DFT results

crystal, system, theory, remark, result
H/Si(110) at a coverage of one H on every top-layer Si atom, "etch step (*Si)(*SiH)SiH2 + H(g) → (*Si)SiH3 + *SiH• (H• breaking the Si-Si chain bond; once the site has reacted with 1 H2), in-plane cell area of 1.25 nm²", r2SCAN+rVV10, -, dipole change Δμ per cell along the outward surface normal (adsorbed-product state minus starting surface) 0.01 e Å
otherwise H-passivated 4H-SiC (11-20) surface, "reaction AlCl3(g) → AlCl2* + Cl* (dissociative adsorption; AlCl2 goes to the C atom and Cl to the Si atom) at two bonded surface atoms (bare Si and bare C), simulation cell of area 1.07 nm²", r2SCAN+rVV10, the saddle covers only a later part of the step, change in outward electric dipole moment per cell on forming the activated complex from the unreacted surface -0.51 e Å
Cl-terminated Si0.5Ge0.5(100)-(2×1) with one Cl per dimer atom, "etch step (*Si)GeCl3 → *SiCl + GeCl2(g) (GeCl2 leaving; once the site has reacted with 2 Cl2), at the Ge that starts bonded to Cl at 2.18, Cl at 2.18, Cl at 2.20, Cl at 2.77 and Si at 2.53 Å, whose 2.18 Å bond breaks, whose 2.53 Å bond breaks, 1.22 nm² cell", r2SCAN+rVV10, includes the strain of a crowded layer; may include the relief of strain in an etched pit; one random arrangement of the alloy; other bonds change too, "change in outward dipole moment per cell after the reaction step and removal of any gaseous product, relative to the surface before the step 0.16 e Å"
"hydroxylated rutile SnO2(110), with 4.7 terminal OH and 4.7 bridging OH per nm²", "etch step *Sn + *OH + HBr(g) → *Sn-Br + H2O(g) (HBr turning OH into H2O), 1.29 nm² cell", r2SCAN+rVV10, sensitive to the slab's thickness, "change in outward dipole moment per cell after the reaction step and removal of any gaseous product, relative to the surface before the step -0.14 e Å"
GaN(10-10) with all outermost Ga and N atoms singly capped by F and H respectively, "etch step *GaF + *NH + HF(g) + HF(g) → *GaF-F + *NH-H + HF(g) (HF splitting its H-F bond over GaF and NH, with a second HF as the proton's relay), in-plane cell area of 0.99 nm²", r2SCAN+rVV10, -, "change in outward dipole moment per cell after the reaction step and removal of any gaseous product, relative to the surface before the step -0.09 e Å"
bare β-Si3N4(0001), "reaction SiH3* → SiH2* + H* (further dissociation; following SiH3(NiPr2) → SiH3* + NiPr2*; the grafted Si is bonded to one N of the surface), 1.50 nm² cell", r2SCAN+rVV10, -, "Δμz (outward), adsorbed-product state minus pre-step surface -0.33 e Å"
Ge(100)-2×1 with the dangling bond of every dimer atom saturated by one H, "etch step (*Ge)2(*GeH)Ge(OH) + H2O(g) + H2O(g) → (*Ge)(*GeH)Ge(OH)2 + *GeH + H2O(g) (H2O breaking the Ge-Ge back bond, with a second H2O as the proton's relay), in-plane cell area of 1.28 nm²", r2SCAN+rVV10, -, "change Δp in the outward component of the cell's electric dipole moment from the starting surface to the activated complex 0.19 e Å; change in outward dipole moment per cell after the reaction step and removal of any gaseous product, relative to the surface before the step -0.07 e Å"
amorphous SiO2 surface with 4.1 fluorine atoms per square nanometer, "etch step (*O)2SiF2 + HCl(g) → (*O)SiClF2 + *OH (HCl breaking the Si-O back bond; once the site has reacted with 1 HF), Si center, neighbors before reaction F (1.56 Å), F (1.57 Å), O (1.60 Å) and O (1.60 Å), scission of the 1.60 Å bond, 1.45 nm² cell", r2SCAN+rVV10, "one patch of a glass that a learned potential made; one site of one small amorphous model; the surface is metastable, as it has a lower form", change Δp in the outward component of the cell's electric dipole moment from the starting surface to the activated complex -0.24 e Å; dipole change Δμ per cell along the outward surface normal (adsorbed-product state minus starting surface) -0.05 e Å